DFT results

Q: What does r²SCAN+rVV10 give for one Cr atom on free-standing monolayer h-BN with a divacancy (where it lands) (remark: this method missed its lab check)?
A: The d⊥ from the sheet mid-plane is 0.77 angstrom.

Q: What does r²SCAN+rVV10 give for one Rh atom on free-standing graphene with a V1 defect (single C vacancy) (relaxed adsorption geometry) (remark: this method missed its lab check)?
A: The d⊥ from the sheet mid-plane is 1.28 angstrom.

Task: estimate the r²SCAN+rVV10 result for one Ru atom on free-standing pristine monolayer MoS2 in the 1H phase, under 4% biaxial tension (in its most strongly bound position).
Answer: d⊥ from the sheet mid-plane 1.31 angstrom, QTAIM charge of Ru 0.22 e, site-projected moment of Ru (Hirshfeld scheme) 0.00 μB, net magnetic moment (spin) 0 μB, nearest-neighbour Ru–Mo distance 2.15 angstrom and nearest-neighbour Ru–S distance 2.26 angstrom

Q: What does r²SCAN+rVV10 give for a single Hf adatom on free-standing graphene with a divacancy whose reconstruction gives three five-membered and three seven-membered rings (relaxed adsorption geometry) (remark: this method missed its lab check)?
A: The d⊥ from the sheet mid-plane is 1.56 angstrom.

Q: What does r²SCAN+rVV10 give for one Mn atom on suspended single-layer 1T-SnS2 with a closest-spaced pair of V_S, one per face (relaxed adsorption geometry) (remark: this method missed its lab check)?
A: The d⊥ from the sheet mid-plane is 0.98 angstrom.